* RbNpBr6 (C2/m): r2SCAN+rVV10 Br 4p-band center vs. VBM (occupied states) -1.83 eV
* LaPtAuAl5 (Imm2): DFT (r2SCAN) electronic density of states at the Fermi level N(EF) 0.28 per eV per atom